{"formula": "α-Al2O3", "case": "La-O pair (La_Al–O_i), charge +1, spin 1/2, about C1 symmetry, nucleus: O with 4 Al at 1.86 to 2.02 Å, 2.34 Å from the atom with the most spin", "xc": "hybrid DFT (HSE06)", "isotropic ¹⁷O hyperfine coupling a [MHz]": -20.9, "axial ¹⁷O hyperfine coupling b (A∥ = a + 2b) [MHz]": -15.8, "quadrupole coupling eQVzz/h of ¹⁷O [MHz]": 1.92, "field-gradient asymmetry η": 0.40, "net spin on the atom (in its Voronoi cell) [electrons]": 0.089, "net s spin on the atom (in its PAW sphere) [electrons]": 0.003}
{"formula": "monoclinic ZrO2", "case": "N-Sc pair (N_O–Sc_Zr), charge -1, spin 1/2, on the O site with 4 Zr at a mean 2.21 Å, about C1 symmetry, nucleus: O with 4 Zr at 2.14 to 2.32 Å, 2.63 Å from the atom with the most spin", "xc": "PBEsol on HSE06 geometries", "remark": "this charge is never the stable one", "isotropic ¹⁷O hyperfine coupling a [MHz]": -9.27, "axial ¹⁷O hyperfine coupling b (A∥ = a + 2b) [MHz]": -5.46, "quadrupole coupling eQVzz/h of ¹⁷O [MHz]": -0.72, "net spin on the atom (in its Voronoi cell) [electrons]": 0.034}
{"formula": "monoclinic HfO2", "sg": "P2_1/c, monoclinic", "case": "Lu-Ti pair (Lu_Hf–Ti_Hf), charge +2, spin 3/2, about C1 symmetry, nucleus: O with 2 Hf at 2.12 to 2.23 Å and 1 Lu at 2.29 Å, 5.08 Å from the atom with the most spin", "xc": "r2SCAN on HSE06 geometries", "remark": "in a test radical the isotropic part was over 25% off the all-electron value", "isotropic ¹⁷O hyperfine coupling a [MHz]": -26.5, "axial ¹⁷O hyperfine coupling b (A∥ = a + 2b) [MHz]": -32.8}
{"formula": "hafnon (HfSiO4)", "case": "Al-P pair (Al_Si–P_Si), charge +1, spin 1/2, about Cs symmetry, nucleus: O with 1 Si at 1.63 Å and 2 Hf at 2.12 to 2.27 Å, 2.81 Å from the atom with the most spin, mean of 2 alike", "xc": "r2SCAN on HSE06 geometries", "remark": "in a test radical the isotropic part was over 25% off the all-electron value", "isotropic ¹⁷O hyperfine coupling a [MHz]": -4.08, "axial ¹⁷O hyperfine coupling b (A∥ = a + 2b) [MHz]": -4.82}
{"formula": "ZrHfO4", "sg": "Pc, monoclinic", "case": "Ga-Y pair (Ga_Hf–Y_Zr), polar orthorhombic phase, Hf and Zr in alternate (001) planes, charge -1, spin 1/2, about C1 symmetry, nucleus: O with 1 Ga at 2.00 Å, 1 Hf at 2.29 Å and 1 Y at 2.42 Å, with the most spin", "xc": "hybrid DFT (HSE06)", "remark": "this charge is never the stable one", "isotropic ¹⁷O hyperfine coupling a [MHz]": -50.7, "axial ¹⁷O hyperfine coupling b (A∥ = a + 2b) [MHz]": -122, "quadrupole coupling eQVzz/h of ¹⁷O [MHz]": -13.1, "field-gradient asymmetry η": 0.39, "net spin on the atom (in its Voronoi cell) [electrons]": 0.809, "net s spin on the atom (in its PAW sphere) [electrons]": 0.012}
{"formula": "bixbyite Y2O3", "case": "Hf-Hf pair (Hf_Y–Hf_Y), charge -1, spin 1/2, on the Y site with 6 O at a mean 2.28 Å and the Y site with 6 O at a mean 2.28 Å, about C1 symmetry, nucleus: O with 4 Y at 2.23 to 2.34 Å, 2.27 Å from the atom with the most spin", "xc": "r2SCAN on HSE06 geometries", "remark": "in a test radical the isotropic part was over 25% off the all-electron value", "isotropic ¹⁷O hyperfine coupling a [MHz]": -16.5, "axial ¹⁷O hyperfine coupling b (A∥ = a + 2b) [MHz]": -3.22}
{"formula": "periclase (MgO)", "case": "F-vacancy pair (F_O–V_Mg), charge 0, spin 1/2, about C4v symmetry, nucleus: O with 6 Mg at 2.08 to 2.14 Å, 2.94 Å from the atom with the most spin, mean of 4 alike", "xc": "hybrid DFT (HSE06)", "remark": "HSE06, which gave the structure, may spread the hole too far", "isotropic ¹⁷O hyperfine coupling a [MHz]": -2.14, "axial ¹⁷O hyperfine coupling b (A∥ = a + 2b) [MHz]": -4.95, "quadrupole coupling eQVzz/h of ¹⁷O [MHz]": -0.72, "field-gradient asymmetry η": 0.60, "net spin on the atom (in its Voronoi cell) [electrons]": 0.027, "net s spin on the atom (in its PAW sphere) [electrons]": 0.001}
{"formula": "beta-Ga2O3", "sg": "C2/m, monoclinic", "case": "Fe-S pair (Fe_Ga–S_O), charge +2, spin 5/2, on the O site with 3 Ga at a mean 1.91 Å and the Ga site with 6 O at a mean 2.00 Å, about C1 symmetry, nucleus: O with 2 Ga at 1.85 to 1.87 Å and 1 Fe at 1.94 Å, 1.94 Å from the atom with the most spin", "xc": "DD-PBE0 on HSE06 geometries", "isotropic ¹⁷O hyperfine coupling a [MHz]": -14.8, "axial ¹⁷O hyperfine coupling b (A∥ = a + 2b) [MHz]": 1.67, "quadrupole coupling eQVzz/h of ¹⁷O [MHz]": 5.81, "net spin on the atom (in its Voronoi cell) [electrons]": 0.119}